With SevenNet-l3i5 (machine-learned potential), we obtain for AgCoSb4 (space group P2_1/c) (remark: without LO-TO splitting) a highest Γ-point phonon frequency of 234 cm⁻¹.
With CHGNet 0.3.0 (machine-learned potential), we obtain for FeSr3TeO7 (space group I4mm) (remark: without LO-TO splitting) a highest Γ-point phonon frequency of 535 cm⁻¹.